Within PBEsol, TiZrSr₂O₆ in Fm3̄m, no. 225 is found to have a volume of 13 Å³/atom.